First-principles data

We ran RPBE at r2SCAN's lattice on the (Sr_Hf + C_O) complex in HZO (space group Pc) (polar orthorhombic phase, Hf and Zr in alternate (001) planes, charge 0, at a 3-fold site of O, C1 symmetry) (remark: the structure may be metastable in r2SCAN) and found that its ⟨d(C–O)⟩ over 2 O neighbors of the defect C is 1.508 Å.